Simulation summary

crystal  case  method  remark  shortest Ta(adsorbate)-Ir(surface) bond length [Å]  shortest N(adsorbate)-Ir(surface) bond length [Å]  largest change in Ta-N bond length on adsorption [Å]  largest change in C-N bond length on adsorption [Å]  largest change in C-H bond length on adsorption [Å]
Ta(NMe2)5 adsorbed on bare Ir(111)  coverage 0.98 per nm², intact  r2SCAN+rVV10  partly dissociated, with a bond stretched by over 18%  2.71  2.14  0.465  0.033  0.011